{"formula": "(101) face of alpha-cristobalite SiO₂ carrying 4.9 hydroxyls per square nanometre as single silanols", "case": "V atom (in C4H13N2OV; bonded to 2 N and O, and to O of the surface) of the adsorbed product of the step O-V(NMe2)3* + H2O → O-V(NMe2)2(OH)* + HNMe2 (earlier: V(NMe2)4 binds at O-H and loses NMe2 as HNMe2), surface coverage 0.61 nm⁻²", "xc": "PBEsol ΔSCF on r²SCAN+rVV10 geometries", "remark": "not checked against measurements; the product may have lower forms; less sure, as electrons probably drifted into a level that the hole pulls down; about the mean of a spin-split line; less sure for a transition metal in a compound", "V 2p3/2 core-level shift relative to V bonded to O and 3 Cl in gas-phase VOCl₃ [eV]": -3.32}